Calculated properties

Compound, Space group, System, Functional, Remark, Result
Sr2TiVO6, P4/mmm, +1.5% shear strain between [100] and [001], PET-OMat-S (machine-learned potential), -, E(ε) − E(0) 0.862 meV atom⁻¹; shear stress 1.516 GPa
iron thiochromite, Fd-3m, "under uniaxial strain of +2.4% in the [110] direction, other dimensions fixed", SevenNet-0 (machine-learned potential), -, E(ε) − E(0) 1.581 meV atom⁻¹; uniaxial stress σ (positive in tension) 1.236 GPa
zinc-blende aluminium arsenide, F-43m, uniaxial strain ε = +2.4% along [001], GFN1-xTB (tight binding), -, E(ε) − E(0) 1.934 meV atom⁻¹; uniaxial stress σ (positive in tension) 1.279 GPa
Sn3SiGe4, P3m1, "under uniaxial strain of +3% in the [0001] direction, other dimensions fixed", GFN1-xTB (tight binding), -, E(ε) − E(0) 8.148 meV atom⁻¹; uniaxial stress σ (positive in tension) 2.990 GPa
Li8HfO6, R-3, +0.8% (0001) biaxial strain, GGA-PBEsol, -, E(ε) − E(0) 0.633 meV atom⁻¹; half-trace of the in-plane stress tensor (compression negative) 1.617 GPa
Pt5NiGe2Si2, Cm, -2% biaxial strain in the (001) plane, LDA, doubtful, E(ε) − E(0) 10.89 meV atom⁻¹
LiLaIn6, P4/mmm, uniaxial strain ε = +2% along [110], GGA-PBEsol, "doubtful: the k-mesh, or the interpolation on it, may be too coarse", E(ε) − E(0) 0.707 meV atom⁻¹; uniaxial stress σ (positive in tension) 0.772 GPa
Co5Ag2Cu, P3m1, -0.75% biaxial strain in the (0001) plane, MACE-MPA-0 (machine-learned potential), -, E(ε) − E(0) 1.588 meV atom⁻¹; half-trace of the in-plane stress tensor (compression negative) -2.657 GPa